Compound, System, Theory, Remark, Result
methylated amorphous SiO2 with 2.8 × 10¹⁴ Si-CH3/cm² and 1.4 × 10¹⁴ OH/cm² (SiOCH model), "SiH2I2 adsorbed on a full inhibitor layer of (dimethylamino)trimethylsilane (bound by SiMe3(NMe2) + H* → SiC3H9* + C2H7N; 0.7 per nm²), 1.45 nm² cell, gas at 10 Pa", transition-state theory on r²SCAN+rVV10, not checked against measurements; one patch of a glass that a learned potential made; the slab may have a lower form; with estimated vibrations, "log10 of the equilibrium fractional coverage by the intact molecule, ignoring reactions (400 °C) -10.1"
bare TiN(100) surface, "HfCl4 adsorbed on a full inhibitor layer of trimethoxy(propyl)silane (bound by Si(nPr)(OMe)3 → SiC5H13O2* + CH3O*; 1.7 per nm²), 1.78 nm² cell, gas at 10 Pa", transition-state theory on r²SCAN+rVV10, not checked against measurements; its electronic state is in doubt; with estimated vibrations, "log10 of the equilibrium fractional coverage by the intact molecule, ignoring reactions (250 °C) -8.2"
bare Cu(111), "bis(ethylcyclopentadienyl)ruthenium adsorbed on a full inhibitor layer of 2,2,6,6-tetramethyl-3,5-heptanedione (enol) (bound by Hthd → C11H19O2* + ½ H2; 1.3 per nm²), 1.48 nm² cell, gas at 10 Pa", transition-state theory on r²SCAN+rVV10, "not checked against measurements; the inhibitors move aside, over an unknown barrier; with estimated vibrations", "log10 of the equilibrium fractional coverage by the intact molecule, ignoring reactions (250 °C) -7.9"
amorphous Si3N4 with 4.3 NH2 and 4.3 NH per nm², "tris(acetylacetonato)ruthenium adsorbed on a full inhibitor layer of acetic acid (bound by AcOH + NH2* → C2H3O2* + NH3; 4.3 per nm²), less one molecule per cell,, 1.16 nm² cell, gas at 10 Pa", transition-state theory on HSE06-D3(BJ)//r²SCAN+rVV10, not checked against measurements; one patch of a glass that a learned potential made; the slab has a lower form; with estimated vibrations, "log10 of the equilibrium fractional coverage by the intact molecule, ignoring reactions (250 °C) -4.5"
a-Al2O3 with an OH site density of 7.2 sites/nm², "W(CO)6 adsorbed on a full inhibitor layer of (dimethylamino)trimethylsilane (bound by SiMe3(NMe2) + H* → SiC3H9* + C2H7N; 2.7 per nm²), less one molecule per cell,, 1.11 nm² cell, gas at 10 Pa", transition-state theory on HSE06-D3(BJ)//r²SCAN+rVV10, not checked against measurements; one patch of a glass that a learned potential made; the slab has a lower form; with estimated vibrations, "log10 of the equilibrium fractional coverage by the intact molecule, ignoring reactions (250 °C) -6.1"
clean (110) facet of W, "dicarbonyl(methylcyclopentadienyl)(nitrosyl)molybdenum adsorbed on a full inhibitor layer of acetylacetone (enol) (bound by Hacac → C5H7O2* + ½ H2; 2.7 per nm²), less one molecule per cell,, 1.48 nm² cell, gas at 10 Pa", transition-state theory on rev-vdW-DF2//r²SCAN+rVV10, not checked against measurements; the adsorbed molecule has taken so much charge that it has all but reacted; with estimated vibrations, "log10 of the equilibrium fractional coverage by the intact molecule, ignoring reactions (250 °C) 0.0"
"Si(100)-(2×1), with one Cl on each dimer atom", "B2H6 adsorbed, 1.18 nm² cell, gas at 10 Pa", transition-state theory on ωB97M-V//r²SCAN+rVV10, not checked against measurements, "log10 of the equilibrium fractional coverage by the intact molecule, ignoring reactions (250 °C) -8.6"
clean (110) facet of Mo, "MoO2Cl2 adsorbed on a full inhibitor layer of phenol (bound by phenol → C6H5O* + ½ H2; 2.6 per nm²), less one molecule per cell,, 1.54 nm² cell, gas at 10 Pa", transition-state theory on rev-vdW-DF2//r²SCAN+rVV10, not checked against measurements; with estimated vibrations, "log10 of the equilibrium fractional coverage by the intact molecule, ignoring reactions (400 °C) 0.0"
a-HfO2 with an OH site density of 6.7 sites/nm², "methoxo(methyl)bis(methylcyclopentadienyl)hafnium adsorbed, 1.19 nm² cell, gas at 10 Pa", transition-state theory on HSE06-D3(BJ)//r²SCAN+rVV10, not checked against measurements; one patch of a glass that a learned potential made, "log10 of the equilibrium fractional coverage by the intact molecule, ignoring reactions (250 °C) 0.0"
clean (0001) facet of Ru, "methoxo(methyl)bis(methylcyclopentadienyl)hafnium adsorbed on a full inhibitor layer of acetylacetone (enol) (bound by Hacac → C5H7O2* + ½ H2; 2.5 per nm²), less one molecule per cell,, 1.57 nm² cell, gas at 10 Pa", transition-state theory on r²SCAN+rVV10, not checked against measurements; with estimated vibrations, "log10 of the equilibrium fractional coverage by the intact molecule, ignoring reactions (250 °C) -3.3"
amorphous MoO3 with 4.1 OH per nm² (a model of molybdenum's native oxide), "bis(cyclopentadienyl)dimethylhafnium adsorbed, 1.46 nm² cell, gas at 10 Pa", transition-state theory on r²SCAN+rVV10, not checked against measurements; one patch of a glass that a learned potential made, "log10 of the equilibrium fractional coverage by the intact molecule, ignoring reactions (250 °C) -6.4"
"OH-covered Cu2O(100) (5.6 bridging OH per nm²), a model for native Cu oxide", "tricarbonyl(trimethylenemethane)ruthenium adsorbed on a full inhibitor layer of butylphosphonic acid (bound by BuPO3H2 + OH* → PC4H10O3* + H2O; 5.6 per nm²), less one molecule per cell,, 1.43 nm² cell, gas at 10 Pa", transition-state theory on optB88-vdW//r²SCAN+rVV10, not checked against measurements; the reference layer relaxed to a lower form; with estimated vibrations, "log10 of the equilibrium fractional coverage by the intact molecule, ignoring reactions (250 °C) -6.5"